Computed values

Calculations on triclinic Cr₆Lu₃LaO₂₄ (space group P1̄) with hybrid DFT (HSE06) yield a calculated minimum vertical gap between the valence and conduction bands of 3.97 eV.
With r2SCAN+rVV10, we obtain for Ba2Sr3Sb3 (space group P63/mcm) a ρ of 4.79 g/cc, an energy relative to competing phases of 20 meV/atom, a cohesive energy per atom of 3.55 eV per atom and a Fermi-level density of states of 0.13 per eV per atom.
With DFT (LDA), we obtain for hydrogen at an interstitial site (Hᵢ) in orthorhombic NbTaTiC₃ (space group Imm2) a binding energy (BE) of one additional H atom of -1.14 eV, a volume change on inserting one H atom of 2.7 Å³ and a change in total magnetization of the cell upon insertion of one H atom of 0.00 μB.
With hybrid DFT (HSE06), we obtain for orthorhombic TiNa₂O₃ (space group Cmc2₁) a calculated minimum vertical gap between the valence and conduction bands of 5.93 eV.